Formula  Space group  Functional  Remark  Result
rhombohedral CaO<sub>6</sub>RhSr<sub>3</sub>  R-3c  r2SCAN meta-GGA  -  electrons per atom (filled shells, Rh 4d) 7.0; band centre from the valence band top (filled shells, Rh 4d) -3.41 eV; electrons per atom (filled shells, O 2p) 5.2; band centre from the valence band top (filled shells, O 2p) -2.70 eV
monoclinic BaGa<sub>2</sub>O<sub>6</sub>Te  C2/c  r2SCAN meta-GGA  -  electrons per atom (filled shells, Ba 5p) 5.9; band centre from the valence band top (filled shells, Ba 5p) -10.29 eV; electrons per atom (filled shells, Ga 4s) 0.5; band centre from the valence band top (filled shells, Ga 4s) -6.02 eV; electrons per atom (filled shells, Ga 4p) 0.8; band centre from the valence band top (filled shells, Ga 4p) -3.73 eV
Hf3NiPd2Ga3  P-6  r2SCAN meta-GGA  -  field gradient Vzz (Ni) 0.88 ×10²¹ V/m²; field gradient's asymmetry (Ni) 0.00; quadrupole coupling size (Ni) 3.46 MHz; highest NQR line (Ni) 1.73 MHz; field gradient Vzz (Ga) 3.45 ×10²¹ V/m²; field gradient's asymmetry (Ga) 0.99
rhombohedral Ag<sub>3</sub>Ca<sub>2</sub>Rh  R-3m  r2SCAN meta-GGA  metallic, and in good metals electrons carry most of the heat  bulk over shear modulus 2.58; longitudinal sound speed 4.19 km/s; transverse sound speed 2.12 km/s; mean sound speed 2.37 km/s; Debye temperature 259 K; minimum lattice thermal conductivity 0.63 W/(m K)
cubic Cr<sub>4</sub>CuInSe<sub>8</sub>  F-43m  r2SCAN meta-GGA  -  bulk over shear modulus 2.25; longitudinal sound speed 4.62 km/s; transverse sound speed 2.44 km/s; mean sound speed 2.73 km/s; Debye temperature 292 K; minimum lattice thermal conductivity 0.68 W/(m K)
trigonal RbNaCeF6  P-31c  r2SCAN meta-GGA  -  field gradient Vzz (Rb) -0.81 ×10²¹ V/m²; field gradient's asymmetry (Rb) 0.00; quadrupole coupling size (Rb) 2.62 MHz; highest NQR line (Rb) 1.31 MHz; field gradient Vzz (Na) 0.28 ×10²¹ V/m²; field gradient's asymmetry (Na) 0.00
monoclinic Br<sub>8</sub>CeInK<sub>2</sub>  P2/m  r2SCAN+U  -  net moment 0.08 μB/atom
monoclinic Ni<sub>2</sub>SiY<sub>2</sub>  C2/c  r2SCAN meta-GGA  -  plasma frequency 2.28 eV; rms Fermi velocity 2.44 ×10⁵ m/s; resistivity times mean free path 24.9 ×10⁻¹⁶ Ω m²; lowest plasma frequency 2.04 eV; highest plasma frequency 2.59 eV; resistivity times mean free path along best axis 20.5 ×10⁻¹⁶ Ω m²
monoclinic BiKO<sub>12</sub>P<sub>4</sub>  P2<sub>1</sub>/c  r2SCAN meta-GGA  -  mean Bader charge (K) 0.91 e; mean Bader charge (Bi) 2.26 e; mean Bader charge (P) 3.87 e; mean Bader charge (O) -1.55 e
hexagonal ordered Ba<sub>0.5</sub>Sr<sub>0.5</sub>Ga<sub>2</sub>  P6/mmm  r2SCAN meta-GGA  -  permittivity at 633 nm (ε1) -3.1; permittivity at 633 nm (ε2) 9.3
orthorhombic Cu<sub>3</sub>P<sub>4</sub>Sr<sub>2</sub>  Ibam  r2SCAN meta-GGA  -  mean Bader basin volume (Sr) 17.8 Å³; mean Bader basin volume (Cu) 13.2 Å³; mean Bader basin volume (P) 22.4 Å³
hexagonal BiC<sub>2</sub>Ti<sub>3</sub>  P6<sub>3</sub>/mmc  r2SCAN meta-GGA  -  width of hyperbolic range 0.00 eV; mean interband ε2 from 800 to 2500 nm 34
tetragonal BiMnO<sub>6</sub>Rh  P4<sub>2</sub>nm  r2SCAN+U  -  states at Fermi level with spin-orbit coupling 0.46 per eV per atom
orthorhombic ordered BaTe<sub>0.75</sub>S<sub>0.25</sub>  Pmmm  r2SCAN+rVV10  -  field gradient Vzz (S) 1.09 ×10²¹ V/m²; field gradient's asymmetry (S) 0.82; quadrupole coupling size (S) 1.83 MHz; highest NQR line (S) 1.01 MHz
monoclinic La<sub>4</sub>N<sub>2</sub>S<sub>3</sub>  C2/c  r2SCAN meta-GGA  -  r2SCAN gap without the coupling 2.02 eV
orthorhombic AmO<sub>3</sub>Zr  Pnma  r2SCAN meta-GGA  -  distance to the next valence band of its spin 0.00 eV
monoclinic CrSe<sub>6</sub>Tl<sub>3</sub>Y<sub>2</sub>  C2/m  r2SCAN+rVV10  -  mean Bader charge (Tl) 0.56 e; mean Bader charge (Y) 1.94 e; mean Bader charge (Cr) 1.30 e; mean Bader charge (Se) -1.15 e
In(NH3)2F3  C2/m  r2SCAN+rVV10  -  mean electron mass 0.49 m_e
Nb2OsPtSn2  I-42d  r2SCAN shifted to the HSE06 gap  -  refractive index at long wavelengths 4.36; electronic permittivity 19.0; refractive index at 589 nm 6.62; birefringence at long wavelengths 0.008; birefringence at 589 nm 0.089; onset of direct absorption at 1 per μm 1.72 eV
AlB2-type Al<sub>2</sub>Th  -  r2SCAN meta-GGA  -  absorption of a small sphere in water (400 to 700 nm) 12 μm²/μm³; absorption of a small sphere in water (700 to 1350 nm) 3.9 μm²/μm³
hexagonal C<sub>2</sub>Hf<sub>4</sub>STe  P-6m2  r2SCAN meta-GGA  -  interband ε2 (3 eV) 9.1; interband ε2 (5 eV) 9.0
orthorhombic BaCu<sub>2</sub>Ge<sub>2</sub>O<sub>7</sub>  Pnma  HSE06 hybrid DFT  -  calculated band gap 4.11 eV
orthorhombic arsenic monoselenide  Pmma  r2SCAN+rVV10  -  permittivity at 633 nm (ε1) 5.2; permittivity at 633 nm (ε2) 3.3
hexagonal PaPo<sub>3</sub>Rb  P6<sub>3</sub>/mmc  r2SCAN+rVV10  -  interband ε2 (0.5 eV) 1.4; interband ε2 (0.75 eV) 3.4; interband ε2 (1 eV) 6.5; interband ε2 (1.25 eV) 4.9; interband ε2 (1.5 eV) 9.3; interband ε2 (2 eV) 7.5